Simulation summary

## La₂Rh₄Sn₃Bi (P4̄m2)
DFT-r2SCAN results
imaginary part of the interband dielectric function at 3 eV: 9.3
imaginary part of the interband dielectric function at 5 eV: 8.2

## YSc₅Sb₆ (C2/m)
r²SCAN+rVV10 results
imaginary part of the interband dielectric function at 3 eV: 14
imaginary part of the interband dielectric function at 5 eV: 8.0

## ZrPd₂Ag (Pmmn)
DFT-r2SCAN results
imaginary part of the interband dielectric function at 0.5 eV: 33
imaginary part of the interband dielectric function at 0.75 eV: 31
imaginary part of the interband dielectric function at 1 eV: 24
imaginary part of the interband dielectric function at 1.25 eV: 17
imaginary part of the interband dielectric function at 1.5 eV: 13
imaginary part of the interband dielectric function at 2 eV: 17

## CaRh2Ga9 (P6/mmm)
DFT-r2SCAN results
imaginary part of the interband dielectric function at 3 eV: 18
imaginary part of the interband dielectric function at 5 eV: 7.7

## Hf2CuGa (Amm2)
DFT-r2SCAN results
imaginary part of the interband dielectric function at 0.5 eV: 40
imaginary part of the interband dielectric function at 0.75 eV: 36
imaginary part of the interband dielectric function at 1 eV: 32
imaginary part of the interband dielectric function at 1.25 eV: 25
imaginary part of the interband dielectric function at 1.5 eV: 17
imaginary part of the interband dielectric function at 2 eV: 12

## Zr₃Ag₂Al₇ (R3̄m)
DFT-r2SCAN results
imaginary part of the interband dielectric function at 0.5 eV: 40
imaginary part of the interband dielectric function at 0.75 eV: 39
imaginary part of the interband dielectric function at 1 eV: 37
imaginary part of the interband dielectric function at 1.25 eV: 36
imaginary part of the interband dielectric function at 1.5 eV: 31
imaginary part of the interband dielectric function at 2 eV: 23

## Y₃IrPt₂In₂Sn (Amm2)
DFT-r2SCAN results
imaginary part of the interband dielectric function at 0.5 eV: 43
imaginary part of the interband dielectric function at 0.75 eV: 29
imaginary part of the interband dielectric function at 1 eV: 23
imaginary part of the interband dielectric function at 1.25 eV: 17
imaginary part of the interband dielectric function at 1.5 eV: 13
imaginary part of the interband dielectric function at 2 eV: 17

## LaRhGe (P2₁/c)
DFT-r2SCAN results
imaginary part of the interband dielectric function at 3 eV: 11
imaginary part of the interband dielectric function at 5 eV: 8.5

## SrIrIn (Pnma)
DFT-r2SCAN results
imaginary part of the interband dielectric function at 3 eV: 9.0
imaginary part of the interband dielectric function at 5 eV: 4.8

## AcAmN₂ (R3̄m)
DFT-r2SCAN results
imaginary part of the interband dielectric function at 3 eV: 4.9
imaginary part of the interband dielectric function at 5 eV: 4.3

## ZrSnGe (Cmcm)
DFT-r2SCAN results
imaginary part of the interband dielectric function at 0.5 eV: 64
imaginary part of the interband dielectric function at 0.75 eV: 43
imaginary part of the interband dielectric function at 1 eV: 31
imaginary part of the interband dielectric function at 1.25 eV: 30
imaginary part of the interband dielectric function at 1.5 eV: 28
imaginary part of the interband dielectric function at 2 eV: 30

## Sr₂RhInN (P4/mmm)
DFT-r2SCAN results
imaginary part of the interband dielectric function at 3 eV: 4.6
imaginary part of the interband dielectric function at 5 eV: 4.7